First-principles data

According to DFT (r2SCAN), monoclinic NaPd(SO<sub>4</sub>)<sub>2</sub> (C2/m) has a quadrupole coupling size (S) of 5.61 MHz and a highest NQR line (S) of 2.89 MHz.
According to DFT (r2SCAN), orthorhombic PbZnSiO<sub>4</sub> (Pna2<sub>1</sub>) has an electrons per atom (filled shells, Si 3p) of 0.9, a band centre from the valence band top (filled shells, Si 3p) of -4.32 eV, an electrons per atom (filled shells, O 2p) of 5.2 and a band centre from the valence band top (filled shells, O 2p) of -2.86 eV.